Calculated properties

| Compound | Space group | Method | Remark | Result |
|---|---|---|---|---|
| triclinic ScPSe2S2 | P-1 | r2SCAN + SOC | - | Seebeck coefficient α at 900 K without doping -292 μV/K |
| gray arsenic | - | r2SCAN + SOC | The undoped crystal's own electrons and holes change the coefficient by 10 μV/K or more up to 10²⁰ per cm³ at 300 K, up to 10²¹ at 600 K and up to 10²¹ at 900 K, and the second set's often at heavier doping and lower temperature too. Those values hang on the overlap, and on giving electrons and holes the same relaxation time. r2SCAN can close a real gap. HSE06 gives these bands no gap | Seebeck coefficient Sa of the undoped material at room temperature 19 μV/K; Seebeck coefficient Sa of the undoped material at 600 K 31 μV/K; Seebeck coefficient Sa of the undoped material at 900 K 32 μV/K; intrinsic c-axis thermopower at room temperature -5 μV/K; intrinsic c-axis thermopower at 600 K -10 μV/K; intrinsic c-axis thermopower at 900 K -19 μV/K |
| tetragonal La2Pd2O5 | P42/m | r2SCAN + SOC | The undoped crystal's own electrons and holes change the coefficient by 10 μV/K or more up to 10¹⁸ per cm³ at 900 K, and the second set's often at heavier doping and lower temperature too. Those values hang on the gap, and on giving electrons and holes the same relaxation time. r2SCAN usually makes a gap too narrow. HSE06 gives these bands a gap of 2.84 eV; The holes are so heavy that they may hop rather than move in bands, which the calculation assumes | Seebeck coefficient Sa of the undoped material at 900 K -638 μV/K; intrinsic c-axis thermopower at 900 K -637 μV/K |
| monoclinic BiInSe2 | C2/m | r2SCAN + SOC | The undoped crystal's own electrons and holes change the coefficient by 10 μV/K or more up to 10²⁰ per cm³ at 300 K, up to 10²⁰ at 600 K and up to 10²⁰ at 900 K, and the second set's often at heavier doping and lower temperature too. Those values hang on the overlap, and on giving electrons and holes the same relaxation time. r2SCAN can close a real gap. HSE06 gives these bands no gap | Seebeck coefficient α at room temperature without doping 21 μV/K; Seebeck coefficient α at 600 K without doping 28 μV/K; Seebeck coefficient α at 900 K without doping 23 μV/K |
| wurtzite InSb | P63mc | HSE06 + SOC | - | Seebeck coefficient α at room temperature without doping -193 μV/K; Seebeck coefficient α at 600 K without doping -130 μV/K; Seebeck coefficient α at 900 K without doping -115 μV/K |
| monoclinic BaRh2Si9 | C2/c | r2SCAN + SOC | The undoped crystal's own electrons and holes change the coefficient by 10 μV/K or more up to 10¹⁹ per cm³ at 300 K, up to 10²⁰ at 600 K and up to 10²⁰ at 900 K, and the second set's often at heavier doping and lower temperature too. Those values hang on the gap, and on giving electrons and holes the same relaxation time. HSE06 gives these bands a gap of 0.33 eV | thermopower S (undoped, best-conducting direction, 300 K) 271 μV/K; thermopower S (undoped, best-conducting direction, 600 K) 246 μV/K; thermopower S (undoped, best-conducting direction, 900 K) 225 μV/K; 300 K undoped thermopower along the axis of second-highest σ -215 μV/K; 600 K undoped thermopower along the axis of second-highest σ -165 μV/K; 900 K undoped thermopower along the axis of second-highest σ -128 μV/K |
| monoclinic AgCuZrTe3 | C2/m | HSE06 + SOC | - | thermopower S (undoped, best-conducting direction, 300 K) 204 μV/K; thermopower S (undoped, best-conducting direction, 600 K) 43 μV/K; thermopower S (undoped, best-conducting direction, 900 K) 7 μV/K; 300 K undoped thermopower along the axis of second-highest σ 327 μV/K; 600 K undoped thermopower along the axis of second-highest σ 114 μV/K; 900 K undoped thermopower along the axis of second-highest σ 102 μV/K |
| triclinic Ba2BiO4 | P1 | r2SCAN + SOC | The undoped crystal's own electrons and holes change the coefficient by 10 μV/K or more up to 10¹⁹ per cm³ at 300 K, up to 10²⁰ at 600 K and up to 10²⁰ at 900 K, and the second set's often at heavier doping and lower temperature too. Those values, of which some even have their sign reversed, hang on the gap, and on giving electrons and holes the same relaxation time. r2SCAN usually makes a gap too narrow. HSE06 gives these bands a gap of 0.59 eV | thermopower S (undoped, best-conducting direction, 300 K) -180 μV/K; thermopower S (undoped, best-conducting direction, 600 K) -120 μV/K; thermopower S (undoped, best-conducting direction, 900 K) -101 μV/K; 300 K undoped thermopower along the axis of second-highest σ -158 μV/K; 600 K undoped thermopower along the axis of second-highest σ -105 μV/K; 900 K undoped thermopower along the axis of second-highest σ -93 μV/K |